First-principles data

formula	symmetry	functional	remark	highest-frequency Γ mode without LO–TO splitting [cm-1]
MoTaW2	F-43m	SevenNet-0 (machine-learned potential)	without LO-TO splitting	133